NbRu5 (P-62m, #189) | DFT (r2SCAN) | room-temperature resistivity: 29 μΩ cm
LaPd4Zn2 (I4/mmm, #139) | DFT (r2SCAN) | room-temperature resistivity: 13 μΩ cm
ordered Zr0.5Hf0.5N (Pmmn, #59) | DFT (r2SCAN) | room-temperature resistivity: 19 μΩ cm
TiWCu (P4/nmm, #129), +2.4% biaxial strain in the (110) plane | DFT (PBEsol) | room-temperature resistivity: 15 μΩ cm
Ti2TaMo2 (R-3m) | DFT (PBEsol) | room-temperature resistivity: 37 μΩ cm
TaRu2Al3 (P4mm, #99) | DFT (PBEsol) | room-temperature resistivity: 47 μΩ cm
Mg2ZrAu4Ge (P4/mmm, #123) | DFT (r2SCAN) | room-temperature resistivity: 42 μΩ cm
MoZn (P21/m) | DFT (r2SCAN) | room-temperature resistivity: 20 μΩ cm
Nb2TaMo (Fm-3m, #225) | DFT (r2SCAN) | room-temperature resistivity: 11 μΩ cm
TiTa2VC2 (Pm, #6) | DFT (r2SCAN) | room-temperature resistivity: 21 μΩ cm
Nb4AuC2S (P-6m2) | DFT (r2SCAN) | room-temperature resistivity: 46 μΩ cm
Hf4GeSi (I422) | DFT (PBEsol) | room-temperature resistivity: 23 μΩ cm
LaGa4 (I4/mmm, #139) | DFT (r2SCAN) | room-temperature resistivity: 25 μΩ cm
NaGa4 (I4/mmm, #139) | DFT (PBEsol) | room-temperature resistivity: 14 μΩ cm
TaTiGeSi3 (C2) | DFT (r2SCAN) | room-temperature resistivity: 13 μΩ cm
HfNbRh6 (P4/mmm, #123) | DFT (r2SCAN) | room-temperature resistivity: 9 μΩ cm